First-principles data

[HSE06 on r2SCAN geometries] amorphous oxide with a metal composition of In:Ga:Zn = 1:4:1, Ga atom (bonded to 4 O; 3.33 Å from the defect) at an O vacancy (charge 0; the missing O was bonded to 3 Ga; nearest metals Ga at 1.4 Å, Ga at 1.7 Å, Ga at 2.0 Å, Ga at 3.3 Å and Ga at 3.7 Å) (remark: such values missed their lab check; a learned potential made the glass; includes a lasting rearrangement of the glass): quadrupole coupling C_Q of ⁷¹Ga = -17.7 MHz